First-principles data

When an orthorhombic BiVO4(010)/cubic Bi4Si3O12(100) junction is calculated with r2SCAN+rVV10, the work per unit area to separate the interface into two free surfaces is 0.67 J/m2, the shortest interatomic distance across the interface is 1.99 Å and the interface dipole potential is 0.58 eV.
When an orthorhombic Cu3Sn(021)/hexagonal MoSe2(0001) junction is calculated with r2SCAN+rVV10 (remark: this method failed a lab check: work of separation), the work per unit area to separate the interface into two free surfaces is 0.52 J/m2.
We ran r2SCAN+rVV10 on Ti(0001) on top of SrF2(111) (fluorite type) (remark: this method failed a lab check: a work of adhesion's change between two substrates) and found that its reversible work per unit area to separate the interface into two free surfaces is 0.79 J/m2, its metal–substrate work of adhesion W_a (not exceeding 2σ_metal) is 0.79 J/m2 and its wetting angle is 132 degrees.
When a hexagonal WS2(0001)/orthorhombic LaGaO3(110) junction is calculated with r2SCAN+rVV10, the work per unit area to separate the interface into two free surfaces is 0.38 J/m2, the shortest interatomic distance across the interface is 3.05 Å and the interface dipole potential is 0.04 eV.
We ran r2SCAN+rVV10 on I-42d CdGeAs2(110) on I-42d ZnSnAs2(110) and found that its reversible work per unit area to separate the interface into two free surfaces is 1.47 J/m2, its shortest interatomic distance across the interface is 2.46 Å and its interface dipole energy is -0.03 eV.
We ran r2SCAN+rVV10 on a trigonal Ta2C(01-11)/monoclinic NbSb2(20-1) junction and found that its work per unit area to separate the interface into two free surfaces is 2.45 J/m2, its shortest interatomic distance across the interface is 2.57 Å and its work function difference (Ta2C minus NbSb2) is -0.28 eV.
When Pm-3m NbRh3(110) on Pnma YScO3(100) is calculated with r2SCAN+rVV10 (remark: this method failed a lab check: work of separation), the work per unit area to separate the interface into two free surfaces is 2.41 J/m2.
When I4/mcm TiSb2(110) on R-3c Ga2O3(01-12) is calculated with r2SCAN+rVV10 (remark: this method failed a lab check: work of separation), the work per unit area to separate the interface into two free surfaces is 1.59 J/m2.
When a cubic VTc(111)/monoclinic LuNbO4(010) junction is calculated with r2SCAN+rVV10 (remark: this method failed a lab check: work of separation), the work per unit area to separate the interface into two free surfaces is 1.67 J/m2.
We ran r2SCAN+rVV10 on Pnma MoGe2(101) on Fd-3m Gd2Ti2O7(110) (remark: this method failed a lab check: work of separation) and found that its work per unit area to separate the interface into two free surfaces is 1.22 J/m2.
We ran r2SCAN+rVV10 on Fm-3m LaS(100) on Fm-3m Mg2Sn(111) (remark: this method failed a lab check: work of separation) and found that its work per unit area to separate the interface into two free surfaces is 0.98 J/m2.
We ran r2SCAN+rVV10 on a rhombohedral Ba3W2O9(11-23)/cubic ZnS(110) junction and found that its work per unit area to separate the interface into two free surfaces is 0.57 J/m2, its shortest interatomic distance across the interface is 1.98 Å and its interface dipole potential is -1.57 eV.
We ran r2SCAN+rVV10 on a TaN(10-10) [P-62m]/orthorhombic Li3PO4(100) junction (remark: this method failed a lab check: work of separation) and found that its work per unit area to separate the interface into two free surfaces is 1.46 J/m2.
We ran r2SCAN+rVV10 on an orthorhombic Ca2Al2O5(110)/triclinic Mg2V2O7(001) junction and found that its work per unit area to separate the interface into two free surfaces is 1.35 J/m2, its shortest interatomic distance across the interface is 1.83 Å and its interface dipole potential is 0.24 eV.
When a rhombohedral Bi2Se3(0001)/trigonal BaMg2Sb2(0001) junction is calculated with r2SCAN+rVV10, the work per unit area to separate the interface into two free surfaces is 0.42 J/m2, the shortest interatomic distance across the interface is 2.84 Å and the interface dipole potential is 0.43 eV.
We ran r2SCAN+rVV10 on a rhombohedral LaAlO3(0001)/cubic Li2O(111) junction and found that its work per unit area to separate the interface into two free surfaces is 0.83 J/m2, its shortest interatomic distance across the interface is 1.85 Å and its interface dipole potential is 0.62 eV.
We ran r2SCAN+rVV10 on a tetragonal CuInTe2(103)/rhombohedral Ba3Nb2O8(01-15) junction and found that its work per unit area to separate the interface into two free surfaces is 0.80 J/m2, its shortest interatomic distance across the interface is 2.18 Å and its interface dipole potential is 1.38 eV.
When a rhombohedral YOF(0001)/monoclinic GdNbO4(22-1) junction is calculated with r2SCAN+rVV10, the work per unit area to separate the interface into two free surfaces is 1.88 J/m2, the shortest interatomic distance across the interface is 2.27 Å and the interface dipole potential is -0.44 eV.
When a tetragonal CuAl2(110)/SiC(110) [F-43m] junction is calculated with r2SCAN+rVV10 (remark: this method failed a lab check: work of separation), the work per unit area to separate the interface into two free surfaces is 2.65 J/m2.
When a hexagonal Nb4AlC3(0001)/tetragonal YSi2(001) junction is calculated with r2SCAN+rVV10, the work per unit area to separate the interface into two free surfaces is 3.92 J/m2, the shortest interatomic distance across the interface is 2.51 Å and the work function difference (Nb4AlC3 minus YSi2) is 0.01 eV.
We ran r2SCAN+rVV10 on Fd-3m HfW2(100) on Pnma Sb2S3(100) (remark: this method failed a lab check: work of separation) and found that its work per unit area to separate the interface into two free surfaces is 3.66 J/m2.
When a tetragonal TlSe(100)/orthorhombic Ag2O3(110) junction is calculated with r2SCAN+rVV10, the work per unit area to separate the interface into two free surfaces is 2.21 J/m2, the shortest interatomic distance across the interface is 1.68 Å and the interface dipole potential is -0.93 eV.
We ran r2SCAN+rVV10 on an orthorhombic Pd2B(101)/hexagonal GaN(11-20) junction (remark: this method failed a lab check: work of separation) and found that its work per unit area to separate the interface into two free surfaces is 1.80 J/m2.
When a rhombohedral B6O(0001)/monoclinic InNbO4(010) junction is calculated with r2SCAN+rVV10, the work per unit area to separate the interface into two free surfaces is 3.33 J/m2, the shortest interatomic distance across the interface is 1.41 Å and the interface dipole potential is 1.15 eV.